compound  space group  case  theory  remark  result
orthorhombic ordered In0.8Al0.2P0.2Sb0.8(1 0 0)  Imm2  4.4 Å film  r2SCAN+SOC  doubtful: it includes the strain energy of another functional's geometry  surface formation energy 0.39 J/m^2
In4B4P2Sb3As3  Fmm2  -  MS-PBEl  doubtful: it includes the strain energy of another functional's geometry  excess enthalpy over a mechanical mixture of P-4m2 In2B2PSb3 and P-4m2 In2B2PAs3 -1.053 meV/atom